## Ta diffusion along the Σ11 [1-10] symmetric tilt boundary with a (113) boundary plane in fcc Ir
DFT-PBEsol results
remark: the same calculation in r2SCAN missed its lab check
segregation energy, E_seg, with respect to the most stable bulk site in Ir (negative for attraction): -0.10 eV